We ran r²SCAN+rVV10 on NH$_2$ adsorbed on bare tetragonal SrTiO$_3$(001) with SrO termination (associative (non-dissociative) adsorption at 0.83 nm⁻²) (remark: the real surface's reconstruction is left out) and found that its net QTAIM charge of the adsorbate is -0.25 e, its ΔE$_{vac}$ on adsorption is 0.19 eV and its size of the Hirshfeld-partitioned spin moment on the adsorbed species is 0.68 Bohr magnetons.

When cyclo[CCCHCCH(O)CH](ads) on Ir(100) is calculated with rev-vdW-DF2, the net atoms-in-molecules (AIM) charge of the adsorbate is -1.00 e, the adsorption-induced work function shift Δφ for a surface area of 1.19 nm² per adsorbate is -0.50 eV and the highest-frequency harmonic mode of the adsorbate is 3046 cm^-1.